crystal	symmetry	method	result	measured
Rh2ZrHf	Fm-3m, #225	DFT (r2SCAN)	volume per atom 17.4 Å3/atom	-
PtPS	Pbcn, #60	HSE06+D3	formation energy from the elements -0.65 eV/atom	-
In7BiAs8S32	I-4, #82	HSEsol	total magnetic moment per atom 0.00 μB per atom	-
VTi2O5	C2/c, #15	r2SCAN+U	largest atomic magnetic moment 2.02 Bohr magnetons; spontaneous magnetization 0.00 T; E(lowest non-FM order) − E(FM) -4 meV per magnetic atom	-
Ho2S3	Pnma, #62	the study of doping limits (r2SCAN, against HSE06's band edges)	CBM energy minus n-type Fermi-level pinning energy -1.42 eV; p-type dopability limit above the valence band edge 0.09 eV	-
orthorhombic CuS	Cmcm, #63	DFT (r2SCAN)	crystallographic density Dx 4.75 g/cc; energy relative to competing phases 8 meV atom⁻¹; crystal binding energy relative to isolated atoms 3.70 eV/atom; Fermi-level density of states 0.28 per eV per atom	CuS (P63/mmc): density 4.68 g/cm³, cohesive energy 3.46 eV per atom (heats of formation)
Ca2Al3Ge	R-3m	DFT (r2SCAN)	volume per atom 20.7 Å3/atom	-
Cu3Li2KAs2	R-3m, #166	DFT (r2SCAN)	formation energy from the elements -0.42 eV/atom	-